Calculated properties

[SOGGA] Cu2PbSeS2 (space group Cc, No. 9): density of states within about 0.4 eV of the Fermi energy = 0.541 states/eV per atom
[r2SCAN+rVV10] SnBiAs2 (space group R3m): density of states within about 0.2 eV of the Fermi energy = 0.465 states/eV per atom, average band velocity magnitude at E_F = 6.464 10⁵ m/s
[r²SCAN] NbWMo2Rh2 (space group Imm2, No. 44): mass density = 11.87 g/cc, average nearest-neighbor distance = 2.662 angstrom, unit cell dimension a = 4.976 angstrom, unit-cell edge length b = 5.232 angstrom, c-axis length = 7.251 angstrom, average distance from the Mo site to its 6 nearest neighbors = 2.535 angstrom
[rVV10] C6H4ClN3 (space group P-1), at 0.5 GPa: conduction-band effective mass = 3.48 m0
[MACE-MPA-0 (machine-learned potential)] Bi2O5 (space group C2/c): volume per atom = 14.4 Å^3/atom
[r2SCAN-L] HfPtS4 (space group I41md, No. 109) (remark: doubtful: it includes the strain energy of another functional's geometry): heat of formation = -0.82 eV/atom
[r²SCAN] Al4N2AsSb (space group Pmm2), +2% biaxial strain in the (100) plane (remark: doubtful: the k-mesh, or the interpolation on it, may be too coarse): unit cell dimension a = 3.244 angstrom, mass density = 4.149 g/cc, average nearest-neighbor distance = 2.092 angstrom, distance from antimony to the closest atom in its first coordination shell = 2.613 angstrom, first-shell Sb bond distance (max.) = 2.783 angstrom, out-of-plane strain normal to (100) = -2.788 %
[LDA] Mg2RuH6 (space group Fm-3m, No. 225): computed VBM–CBM gap = 2.98 eV